Calculations on a neutral missing O atom (VO) in tetragonal CuBiOTe (P4/nmm) (periodic cell with 32 atoms) with GGA-PBE (remark: doubtful: the average over energy may be far from the value at the Fermi level itself, and can even change the other way) yield a density of states within about 0.4 eV of the Fermi energy of 0.165 states/eV per atom.

With GGA-PBEsol, we obtain for Co substituting for Si (CoSi) (site 2 of 3) in tetragonal Si$_{5}$C (I$\bar{4}$m2) (site fraction 1/45) a density of states within about 0.4 eV of the Fermi energy of 0.158 states/eV per atom.